DFT results

Task: estimate the HSE06 ΔSCF on r²SCAN+rVV10 geometries result for a C atom (bonded to 3 H and N; one of 2 alike) of intact adsorbed SiMe3(NMe2) on clean (111) facet of bixbyite-structured In2O3 (surface concentration Γ = 0.56 nm⁻²) (remark: not checked against measurements).
Answer: ΔEB(C 1s) relative to C bound to one N and 3 H in gaseous (CH3)3SiN(CH3)2 0.30 eV